Formula	Case	Method	Remark	log10 of the net rate per site in s⁻¹ at 150 °C, for this reaction in the absence of competing ones	log10 of the net rate per site in s⁻¹ at 250 °C, for this reaction in the absence of competing ones	log10 of the net rate per site in s⁻¹ at 350 °C, for this reaction in the absence of competing ones
Ru(0001) (clean surface)	reaction [C6H15O3Si]* + Ru(EtCp)2 → EtCp* + [C6H15O3Si]Ru(EtCp)* (Ru(EtCp)2 = bis(ethylcyclopentadienyl)ruthenium) at a full inhibitor layer of trimethoxy(propyl)silane (bound by Si(nPr)(OMe)3 → SiC6H15O3* + ½ H2; 1.9 per nm²), 1.57 nm² periodic slab, gas held at 10 Pa	transition-state theory on rev-vdW-DF2//r2SCAN+rVV10	not checked against measurements; a higher saddle may lie on the way; the product can fall back, so it assumes a further step that takes 1 s; with estimated vibrations	-38.7	-34.1	-31.0
TiN (100), bare	reaction [C6H6N]* + Mo(NtBu)2(NMe2)2 → NMe2* + [C6H6N]Mo(NtBu)2(NMe2) (Mo(NtBu)2(NMe2)2 = bis(tert-butylimido)bis(dimethylamido)molybdenum) at a full inhibitor layer of aniline (bound by aniline → C6H6N* + ½ H2; 4.5 per nm²), 1.78 nm² periodic slab, gas held at 10 Pa	transition-state theory on rev-vdW-DF2//r2SCAN+rVV10	not checked against measurements; from a constrained structure, not a true saddle; its electronic state is in doubt; the final products' energy is unknown; with estimated vibrations	-74.1	-61.3	-52.6